Simulation summary

formula & case & theory & remark & result \\
\hline
adsorbate-free Cu(111) & reaction Br* + H* → HBr (ligand's removal by adsorbed hydrogen; following HBr → Br* + H*), 0.88 nm² cell & RPBE//r2SCAN+rVV10 & not checked against measurements & ΔE_rxn (separated products) 0.93 eV \\
the reaction AlH3(N(CH3)3)* → AlH3* + N(CH3)3* on Al-terminated γ-TiAl(110) precovered with 3.7 N(CH3)2 per nm² & 1.37 nm² cell & rev-vdW-DF2 & this method missed its lab check on clean surfaces' barriers; the layer rearranges into a higher form than its reference, and a lower one may exist; an adsorbed state may be short-lived; the barrier may be far too high, as the path may not begin at the reactant's lowest pose; the barrier may be far too high, as the top wasn't joined to the reactant; no saddle, as the path falls straight to the products & E_max(proposed path) − E(adsorbed reactant) 0.56 eV \\
polar o-phase (Pca21) HfO2 containing uncompensated O vacancies at a site concentration of 3.12% & (111) film at 0% biaxial strain, Hf32O62 cell, uniform polarization reversal with the polar and spacer layers swapping roles & r2SCAN+rVV10 & - & mean displacement of the anion sublattice relative to the cation sublattice 0.578 Å; average effective charge carried by an anion during switching -2.01 e \\
amorphous In-Zn oxide (In:Zn = 5:1) & In atom (neighbours O at 2.05, 2.08, 2.10, 2.12 and 2.17 Å; nearest metal Zn at 3.13 Å; 2.7 Å from the defect) at an O vacancy (charge +2; the missing O was bonded to 4 In; nearest metals In at 2.3 Å, In at 2.7 Å, In at 2.7 Å, In at 2.8 Å and In at 3.4 Å) & LAK ΔSCF on r2SCAN geometries & not checked against measurements; a learned potential made the glass; without the cell's charged background, about 0.2 eV higher per unit of positive charge & In 3d binding energy relative to the average for indium in the defect-free film -0.11 eV \\